DFT results

Q: What does r2SCAN give for the (100) surface of Fe4 Mo1 Sn1 Ti2 (P4/mmm)?
A: The E$_{surf}$ is 2.1 J/m².

Q: What does r2SCAN give for the (201) surface of Sc2Ir5SnB2 (P4/mbm)?
A: The E$_{surf}$ is 2.0 J/m².

Task: estimate the r2SCAN result for the (100) surface of Ca4 Fe2 Ga1 Mn2 O24 Y4 Zr3 (Cc).
Answer: E$_{surf}$ 1.6 J/m²

Task: estimate the r2SCAN result for the (11-23) surface of LiBi2OsO6 (R3).
Answer: E$_{surf}$ 0.7 J/m²

Task: estimate the r2SCAN result for the (111) surface of MnTe2 (Fd-3m).
Answer: E$_{surf}$ 0.4 J/m²

Q: What does r²SCAN+U+rVV10 give for the (001) surface of Mn1 Na1 O4 V1 (Pnma)?
A: The E$_{surf}$ is 0.9 J/m².

Q: What does r2SCAN give for the (201) surface of Be1 Cu1 O2 (P4$_2$/mmc) (remark: may be polar)?
A: The E$_{surf}$ is 1.4 J/m².

Q: What does r2SCAN give for the (0001) surface of Si1 Ti5 (R32)?
A: The E$_{surf}$ is 2.2 J/m².